Computed values

Q: What does r2SCAN give for rhombohedral KNbO<sub>3</sub> [R3m] (under biaxial strain of -1% in the (0001) plane)?
A: The unit cell dimension a is 5.623 Å, the c lattice constant is 7.025 Å, the density is 4.661 g/cm^3, the ⟨d<sub>NN</sub>⟩ is 2.067 Å, the shortest O nearest-neighbour distance is 1.893 Å and the largest O–ligand distance in the first coordination shell is 2.122 Å.
Measurements on unstrained KNbO3 (rhombic, Amm2) find a density of 4.64 g/cm³.

Task: estimate the r2SCAN result for N<sub>3</sub>ScZr<sub>2</sub> [C2/m].
Answer: unit cell dimension a 5.580 Å, lattice constant b 3.225 Å, c lattice constant 7.888 Å, density 6.304 g/cm^3, ⟨d<sub>NN</sub>⟩ 2.275 Å and average bond length from Sc to its 6 closest atoms 2.270 Å

Task: estimate the PBEsol result for Mg<sub>7</sub>S<sub>2</sub>Se<sub>3</sub>Te<sub>2</sub> [R3m] (under biaxial strain of +1% in the (0001) plane).
Answer: unit cell dimension a 4.274 Å, c lattice constant 72.40 Å, density 3.160 g/cm^3, ⟨d<sub>NN</sub>⟩ 2.555 Å, shortest Mg nearest-neighbour distance 2.444 Å and largest Mg–ligand distance in the first coordination shell 2.782 Å

Q: What does r2SCAN give for PtSSi [Pca2<sub>1</sub>]?
A: The unit cell dimension a is 5.798 Å, the lattice constant b is 5.885 Å, the c lattice constant is 5.746 Å, the density is 8.645 g/cm^3, the ⟨d<sub>NN</sub>⟩ is 2.268 Å and the shortest S nearest-neighbour distance is 2.215 Å.